dried a-SiO₂ slab with a free OH coverage of 1.4 nm⁻² and strained Si exposed at the surface, C atom (bonded to 3 H and C) of intact adsorbed EtCOOH, coverage 0.69 per nm²; r2SCAN+rVV10 (remark: one small patch, and a learned potential made the glass; the surface is metastable, as it has a lower form; at best metastable, as a reacted form is lower); carbon–hydrogen bond length: 1.09 Å; length of the C–C bond: 1.54 Å; vertical position with respect to the top non-H surface atom prior to adsorption: 0.5 Å
diamond cubic elemental silicon, C–Cl defect pair (C_Si–Clᵢ), charge -1, Cs but nearly C3v symmetry, local vibrational mode: the 2nd highest of 3; r²SCAN; vibrational frequency in the harmonic approximation: 721 1/cm; harmonic vibrational frequency (64-site supercell, single k-point): 697 1/cm; harmonic LVM frequency (defect carbon as ¹³C instead of ¹²C): 699 1/cm; harmonic wavenumber for ²⁸Si → ³⁰Si substitution at a site 1.90 Å from the C atom of the defect: 718 1/cm
free-standing (112)-oriented anatase TiO₂ film (I41/amd, 6 cation layers thick), at +2% biaxial strain, bare; r2SCAN+rVV10 (remark: not checked against measurements); mean surface M–(μ_2-O) bond distance: 1.85 Å; avg. Bader charge of surface O (CN = 2): -1.08 e; mean surface M–(μ_3-O) bond distance: 1.96 Å; avg. Bader charge of surface O (CN = 3): -1.15 e
amorphous 2:1:1 indium-gallium-zinc oxide, Ga atom (bonded to 4 O; 3.71 Å from the defect) at an O vacancy (charge 0; the missing O was bonded to 2 In and 1 Ga; nearest metals Ga at 1.6 Å, In at 1.9 Å, In at 2.6 Å, Zn at 2.7 Å and Zn at 2.9 Å); LAK on r2SCAN geometries (remark: such values missed their lab check; a learned potential made the glass); ⁷¹Ga C_Q: -19.6 MHz
amorphous InGaZnO4 (cooled at 270 K/ps), Zn atom (bonded to 4 O at 1.92 to 2.00 Å), defect-free, quenched sample 7; HSE06 on r2SCAN geometries (remark: such values missed their lab check; a learned potential made the glass; the sign means little, as η is near 1); C_Q (e²qQ/h) of ⁶⁷Zn: -14.4 MHz
surface-bound AlH₂ on aluminum-terminated Al₃Ta(110); optB88-vdW//rev-vdW-DF2 (remark: the same calculation in rev-vdW-DF2 missed its lab check); formation energy relative to Al(s) and H₂(g): -0.21 eV
clean Ru(0001) surface, reaction Ru(tmm)(CO)3 → C7H5O3Ru* + H* (by C-H scission; Ru(tmm)(CO)3 = tricarbonyl(trimethylenemethane)ruthenium), 1.01 nm² cell, gas at 10 Pa; transition-state theory on optB88-vdW//r2SCAN+rVV10 (remark: r2SCAN+rVV10 missed its lab check on sticking probabilities; the adsorbed molecule has a nearly broken bond; with estimated vibrations); Arrhenius activation energy at 250 °C, relative to the adsorbed state: 0.56 eV; log10 of the surface reaction rate constant relative to the adsorbed state, k in s⁻¹, T = 250 °C: 8.3
uncharged aqueous species [SiF(OH)₃], tetrahedral, singlet; B3LYP-D4/C-PCM with 12 explicit outer waters; average first-shell Si–F distance: 1.612 Å; Si–O(H) bond length (avg.): 1.622 Å; no. of H-bonds donated to outer H₂O: 3; number of solute–outer water hydrogen bonds with the solute as acceptor: 3